{"compound": "Co8Ir2Pd9Sn", "space_group": "P4/mmm", "system": "double counting: fixed, bands: r2scan, kelvin: 600", "method": "r2SCAN+DMFT at 600 K with a fixed double counting", "magnetic-ion share of the DMFT DOS at the gap edge where that share is smaller (0 if gapless or if a wide band sets the gap) [%]": 0.00}
{"compound": "CdTi₂Te₄", "space_group": "Fd3̄m", "system": "double counting: fixed, bands: pbesol, kelvin: 600", "method": "PBEsol+DMFT at 600 K with a fixed double counting", "magnetic-ion share of the DMFT DOS at the gap edge where that share is smaller (0 if gapless or if a wide band sets the gap) [%]": 0.00}